DFT results

Formula; Space group; System; Functional; Cell volume per atom [Å³ per atom]
tetragonal ordered InAs0.8Sb0.2; I-4m2; +1.6% strain applied along the [001] axis; PET-OMAD-S+D3(BJ) (machine-learned potential); 28.6
orthorhombic IrPtMo5Nb; Pmm2; -; PET-MAD-S 1.6 (machine-learned potential); 15.7